Computed values

HSE06 gives BaMg₂S₃ (barium magnesium sulfide) [No. 71] a calculated bandgap of 2.94 eV.